## CuAl3As2Se2 (space group P-4m2)
HSE06 with spin–orbit coupling results
Seebeck coefficient S of the undoped material at 900 K: -531 μV/K

## cadmium(II) oxide (space group P3m1, trigonal)
HSE06 with spin–orbit coupling results
Seebeck coefficient S of the undoped material at 600 K: -746 μV/K
Seebeck coefficient S of the undoped material at 900 K: -494 μV/K

## Ca2CdP2 (space group Cmc21, orthorhombic)
HSE06 with spin–orbit coupling results
Seebeck coefficient S of the undoped material at 900 K: -261 μV/K

## NbSiSb (space group P4/nmm, tetragonal)
r2SCAN with spin–orbit coupling results
remark: The undoped crystal's own electrons and holes change the coefficient by 10 μV/K or more up to 10²¹ per cm³ at 300 K, up to 10²¹ at 600 K and up to 10²¹ at 900 K, and the second set's often at heavier doping and lower temperature too. Those values, of which some even have their sign reversed, hang on the overlap, and on giving electrons and holes the same relaxation time. HSE06 gives these bands no gap
Seebeck coefficient Sc of the undoped material at 300 K: -5 μV/K

## HfGa2 (space group I41/amd, tetragonal)
r2SCAN with spin–orbit coupling results
remark: The undoped crystal's own electrons and holes change the coefficient by 10 μV/K or more up to 10²¹ per cm³ at 300 K, up to 10²¹ at 600 K and up to 10²¹ at 900 K, and the second set's often at heavier doping and lower temperature too. Those values hang on the overlap, and on giving electrons and holes the same relaxation time. HSE06 gives these bands no gap
Seebeck coefficient S of the undoped material at 300 K: 4 μV/K
Seebeck coefficient S of the undoped material at 600 K: 8 μV/K

## As5Te7I (space group Cm, monoclinic)
r2SCAN with spin–orbit coupling results
remark: The undoped crystal's own electrons and holes change the coefficient by 10 μV/K or more up to 10¹⁹ per cm³ at 600 K and up to 10²⁰ at 900 K, and the second set's often at heavier doping and lower temperature too. Those values, of which some even have their sign reversed, hang on the gap, and on giving electrons and holes the same relaxation time. r2SCAN usually makes a gap too narrow. HSE06 gives these bands a gap of 0.57 eV
Seebeck coefficient S of the undoped material at 300 K along the principal axis of lowest conductivity: -246 μV/K
Seebeck coefficient S of the undoped material at 600 K along the principal axis of lowest conductivity: -111 μV/K

## W2MoTe4Se2 (space group P3m1)
r2SCAN with spin–orbit coupling results
remark: The undoped crystal's own electrons and holes change the coefficient by 10 μV/K or more up to 10¹⁸ per cm³ at 300 K, up to 10¹⁹ at 600 K and up to 10²⁰ at 900 K, and the second set's often at heavier doping and lower temperature too. Those values, of which some even have their sign reversed, hang on the gap, and on giving electrons and holes the same relaxation time. r2SCAN usually makes a gap too narrow. HSE06 gives these bands a gap of 0.38 eV
Seebeck coefficient Sc of the undoped material at 300 K: 409 μV/K

## LiTaO2 (space group P63/mmc, hexagonal)
r2SCAN with spin–orbit coupling results
undoped thermopower at 900 K with ∇T along a: 517 μV/K